Simulation summary

Formula & System & Theory & Remark & E$_{B}$(W 4f7/2) (E$_{F}$ = 0, calibrated to one experimental line) [eV] & Tungsten 4f7/2 core-electron binding energy shift (ΔCEBE) from the same level in the substrate [eV] \\
\hline
clean W(110) & surface W atom (bonded to 10 W, and to F of the adsorbate; level with the adsorbate-free surface's top heavy atom; one of 4 alike) beside reacted XeF2 (split into Xe (on W) and 2 × F (on W)), coverage 0.88 per nm² & PBEsol ΔSCF on r2SCAN+rVV10 geometries & its lab check passed, but had no case like this; other products may be lower & 31.41 & 0.02 \\